Simulation summary

ordered Ga0.5Al0.5Sb in #156 by DFT (PBEsol) → bulk modulus B 53 GPa
Pb5Ge7 in C2 by PET-OMat-S (machine-learned potential) (remark: doubtful: it relaxed to a cell whose proportions differ from the given one's by over 8%) → bulk modulus B 40 GPa
KMgAs in #129 by RPBE → bulk modulus B 23 GPa
NbMoN2 in P-6m2 by PET-OMAD-S (machine-learned potential) → bulk modulus B 315 GPa